Computed values

According to GFN1-xTB (tight binding), zirconium sulfide (ZrS2) (P2_1/c) has a mean atomic volume of 21.1 A^3/atom.